First-principles data

Task: estimate the HISS result for Hf-site Rh in baddeleyite-type HfO<sub>2</sub> (net spin 1 μB at charge -2 and 0 μB at charge -3, in a metastable form at charge -2) (remark: the host also self-traps holes; such values missed their lab check).
Answer: vertical emission energy if radiative (hole capture at charge -3) 4.00 eV and vertical photoionization energy (hole release from charge -2) 6.00 eV

Q: What does HISS give for interstitial Ag in β-Si3N4 in P63/m (net spin 1 μB at charge 0 and 0 μB at charge -1) (remark: such values missed their lab check)?
A: The vertical emission energy if radiative (electron capture at charge 0) is 0.32 eV, the vertical photoionization energy (electron release from charge -1) is 2.35 eV, the vertical emission energy if radiative (hole capture at charge -1) is 4.27 eV and the vertical photoionization energy (hole release from charge 0) is 6.30 eV.

Task: estimate the DD-r2SCAN result for Na on Ga's site in wurtzite GaN in P63mc (net spin 3 μB at charge +1 and 2 μB at charge 0) (remark: the spin is unsure; such values missed their lab check).
Answer: vertical emission energy if radiative (electron capture at charge +1) 2.43 eV, vertical photoionization energy (electron release from charge 0) 3.46 eV, vertical emission energy if radiative (hole capture at charge 0) 0.23 eV and vertical photoionization energy (hole release from charge +1) 1.26 eV

Q: What does HSE06 give for interstitial Zn in diamond cubic Si in Fd-3m (net spin 0 μB at charge +2 and 1 μB at charge +1) (remark: such energies were too low in their lab check)?
A: The vertical emission energy if radiative (electron capture at charge +2) is 0.81 eV, the vertical photoionization energy (electron release from charge +1) is 0.83 eV, the vertical emission energy if radiative (hole capture at charge +1) is 0.31 eV and the vertical photoionization energy (hole release from charge +2) is 0.33 eV.

Q: What does HSE06 give for Si-site Pb in alpha-quartz SiO<sub>2</sub> (net spin 1 μB at charge -1 and 0 μB at charge -2) (remark: such energies were too low in their lab check)?
A: The vertical emission energy if radiative (electron capture at charge -1) is 1.06 eV, the vertical photoionization energy (electron release from charge -2) is 4.73 eV, the vertical emission energy if radiative (hole capture at charge -2) is 3.09 eV and the vertical photoionization energy (hole release from charge -1) is 6.76 eV.

Task: estimate the HSE06 result for Si-site Al in 4H-SiC (on the hexagonal site of Si, net spin 1 μB at charge 0 and 0 μB at charge -1) (remark: such energies were too low in their lab check).
Answer: vertical emission energy if radiative (electron capture at charge 0) 2.79 eV, vertical photoionization energy (electron release from charge -1) 3.11 eV and vertical photoionization energy (hole release from charge 0) 0.35 eV

Task: estimate the r2SCAN result for Al-site Y adjacent to a vacant Al site in w-AlN (net spin 3 μB at charge 0 and 2 μB at charge -1) (remark: the spin is unsure; such energies were too low in their lab check).
Answer: vertical emission energy if radiative (electron capture at charge 0) 3.25 eV, vertical photoionization energy (electron release from charge -1) 4.19 eV, vertical emission energy if radiative (hole capture at charge -1) 0.71 eV and vertical photoionization energy (hole release from charge 0) 1.66 eV

Q: What does HSE06 give for Zn-site Ag in zincite (ZnO) (net spin 2 μB at charge +1 and 1 μB at charge 0) (remark: such energies were too low in their lab check)?
A: The vertical emission energy if radiative (electron capture at charge +1) is 1.67 eV and the vertical photoionization energy (hole release from charge +1) is 0.88 eV.